When the (11-20) surface of MgAgCl₃ (R-3, #148) (13.0 Å thick) is calculated with DFT-PBEsol, the valence band maximum below the vacuum level is 6.9 eV.
When the (100) surface of Mg2CdS2Se (Cmc21) (6.2 Å film) is calculated with DFT-PBEsol, the valence band maximum below the vacuum level is 6.1 eV.
When a sheet of ZrTi2Sn2Se10 is calculated with LAK, the valence band maximum below the vacuum level is 6.0 eV.
We ran HSE12s on the (110) surface of copper(I) oxide (Cmcm, #63) (13.1 Å thick) and found that its valence band maximum below the vacuum level is 6.4 eV. Measurements on Cu2O (Pn-3m) find an ionisation energy of 5.15 eV (photoemission threshold).
When the (11-20) surface of Cd₄ZnSeTe₄ (R3m, #160) (4.5 Å thick) is calculated with DFT-HSE06, the valence band maximum below the vacuum level is 6.0 eV.
We ran SG4 on the (100) surface of SrCaHgAs₂ (Cmc2₁, #36) (8.7 Å thick) and found that its valence band maximum below the vacuum level is 3.9 eV.
We ran DFT-HSE06 on the (001) surface of SrCrO4 (I41/a) (12.3 Å film) and found that its valence band maximum below the vacuum level is 8.1 eV.
We ran DFT-HSE06 on a Sb-on-Te substitution in a sheet of Li₂TeI₆ (1 of 7 replaced) and found that its valence band maximum below the vacuum level is 6.5 eV.
When a nanosheet of NiV₂F₁₂ (P-1, #2) (2-layer) is calculated with LDA+U, the valence band maximum below the vacuum level is 9.2 eV.
When the (010) surface of Ag2HgGeS3Se (Cm) (4.0 Å film) is calculated with DFT-HSE06, the valence band maximum below the vacuum level is 6.5 eV.
We ran rev-vdW-DF2 on the (11-20) surface of Al₃BN₂P₂ (P3m1, #156) (8.2 Å thick) and found that its valence band maximum below the vacuum level is 5.1 eV.
When a neutral N vacancy in a sheet of CuC3NH4I (40-atom cell) is calculated with DFT-HSE06 (remark: doubtful), the valence band maximum below the vacuum level is 5.3 eV.
We ran DFT-HSE06 on the (100) surface of RbMgSb (P4/nmm) (17.0 Å film) and found that its valence band maximum below the vacuum level is 3.7 eV.
We ran DFT-PBEsol on the (001) surface of thallium(I) chloride (Fm-3m, #225) (12.7 Å thick) and found that its valence band maximum below the vacuum level is 5.4 eV.
When the (010) surface of BaHOBr (Pnma, #62) (6.5 Å thick) is calculated with PBEsol+D3, the valence band maximum below the vacuum level is 5.7 eV.
When a nanosheet of InSe₂ (C2/m, #12) (1 monolayer) is calculated with HLE16, the valence band maximum below the vacuum level is 7.2 eV.
When the (10-10) surface of SiSn (P-3m1) (7.3 Å film, hydrogen-capped) is calculated with DFT-PBEsol, the valence band maximum below the vacuum level is 4.6 eV.
We ran HSE12s on the (001) surface of KNaZnSe₂ (C2/c, #15) (8.1 Å thick) and found that its valence band maximum below the vacuum level is 5.2 eV.
When the (11-20) surface of lithium antimonate (R-3c, #167) (7.8 Å thick) is calculated with MGGAC, the valence band maximum below the vacuum level is 7.9 eV.
We ran HISS+SOC on the (110) surface of Ga₂SnTe (I-42d, #122) (8.7 Å thick) and found that its valence band maximum below the vacuum level is 4.9 eV.
When a nanosheet of calcium iodide is calculated with DFT-HSE06, the valence band maximum below the vacuum level is 7.4 eV.
When a nanosheet of cobalt(III) chloride (R-3, #148) (2-layer) is calculated with HSE12s, the valence band maximum below the vacuum level is 8.5 eV.
When the (11-20) surface of YAgS₂ (P3m1, #156) (8.0 Å thick) is calculated with r2SCAN+D3(BJ)-ATM, the valence band maximum below the vacuum level is 5.4 eV.
We ran DFT-HSE06 on the (100) surface of Li2EuGeS4 (I-42m) (9.7 Å film) and found that its valence band maximum below the vacuum level is 5.9 eV.